First-principles data

crystal; symmetry; system; method; remark; result
NaBa2Mg2Sb2As; #194; gap: HSE06, wavelength: 589, thickness: 50; r2SCAN with independent particles and HSE06's gap, where absorption reaches 1 per μm; by direct transitions alone, 0.54 eV above the indirect gap; E(α = 1 μm⁻¹) 1.88 eV
Hg3HfCl6; #148; -; HSE06+D3; -; "calculated smallest direct gap 3.29 eV; crystallographic density D_x 5.92 g/cc"
Sr5Au4; #14; -; DFT-r2SCAN; -; atomic volume 31.4 Å^3/atom
SrCa2Cd2; #127; -; r2SCAN, from the optical spectrum; -; free-carrier plasma frequency ω_p 3.80 eV
TiP; #194; -; DFT-PBEsol; -; "square-wire resistivity ρ (w = 8 nm, T = 300 K) 42.7 μΩ cm; phonon-limited resistivity–density product at 300 K 99.0 μΩ cm g/cm³"
NdZn; Pm-3m; -; PET-OMat, quasi-harmonic to first order (on a structure that the potential relaxed and DFT didn't); -; "MLIP-predicted CLTE at T = 300 K, averaged over the three axes 15.1 ppm/°C; mean linear thermal expansion coefficient from 300 to 1000 K predicted by a machine-learning potential 15.3 ppm/°C; MLIP-predicted mode-averaged Gruneisen parameter at T = 300 K 1.41; linear thermal expansion coefficient along the a axis at 300 K from a machine-learning potential 15.1 ppm/°C; MLIP-predicted axial thermal expansion coefficient α_b at 300 K 15.1 ppm/°C; thermal expansion coefficient along the c axis at 300 K from a machine-learned potential 15.1 ppm/°C"
epsilon-Ti2N; #136; -; r2SCAN+rVV10; -; net spin moment 0.00 μ_B/atom
Li6BeGeSi; #187; -; DFT-r2SCAN; -; "crystallographic density D_x 2.07 g/cc; energy above the convex hull of competing phases 42 meV per atom; cohesive energy per atom 2.67 eV/atom; density of states at the Fermi level 0.14 per eV per atom"